Simulation summary

Crystal & System & Method & Remark & Result \\
\hline
bare Si(001)-2×1 surface & reaction SiF4(g) → SiF3* + F* (dissociative adsorption; the two halves go to the two atoms of one dimer) at whichever two nearby dimer atoms give the lowest path (bare Si and bare Si), in-plane supercell area 2.36 nm² & RPBE//r2SCAN+rVV10 & r2SCAN+rVV10 missed its lab check on barriers & E$_{a}$ from the adsorbed state 0.48 eV; ΔE$_{TS}$ with reactants at infinite separation as reference 0.57 eV; reverse activation barrier E$_{a}$(rev) 1.87 eV; overall reaction barrier, maximum energy rise from any state to a subsequent state 0.57 eV \\
methyl-functionalized amorphous SiO$_{2}$ (model of SiOCH) with 2.8 Si-CH$_{3}$/nm² and 1.4 OH/nm² & reaction OH* + triazole → C2H2N3* + H2O (triazole = 1,2,4-triazole), in-plane cell area 1.45 nm² & HSE06-D3(BJ)//r2SCAN+rVV10 & r2SCAN+rVV10 missed its lab check on barriers; one patch of a glass that a learned potential made; the slab may have a lower form & activation barrier relative to the adsorbed state 1.52 eV; ΔE‡ relative to the separated reactants 0.48 eV \\